Simulation summary

When ScZr3Si4Te4 [P4mm] is calculated with r2SCAN+rVV10, the theoretical density is 5.84 g/cc, the decomposition energy (negative if stable) is 61 meV/atom, the E_coh is 5.18 eV atom⁻¹ and the DOS(E_F) is 0.27 per eV per atom.

We ran r²SCAN on Ge2MoN4 [P-6m2] and found that its formation energy from the elements is -0.34 eV atom⁻¹.

When HfAs2O7 [P-1] is calculated with r²SCAN, the cell volume per atom is 15.9 Å^3/atom.

We ran r²SCAN on Y3IrPd3 [R-3] and found that its formation energy from the elements is -0.92 eV atom⁻¹.

When Vac_O⁰ in InV2O5 [Cmcm] is calculated with r²SCAN, the vacancy-induced Δμ_tot is 0.00 μ_B.

When Sc4Zr9S24 [P-3m1] is calculated with r2SCAN+rVV10, the calculated min. direct gap is 0.28 eV.

We ran r2SCAN+rVV10 on Pt9Ge2As6 [Fm-3m] and found that its formation energy from the elements is -0.28 eV atom⁻¹.

We ran r²SCAN on Ta22TlGa5SnC16 [P3m1] and found that its cell volume per atom is 13.2 Å^3/atom.